DFT-PBEsol run on BaOsF6 (R-3), (11-20) surface, 7.5 Å film finished: ionisation energy = 5.21 eV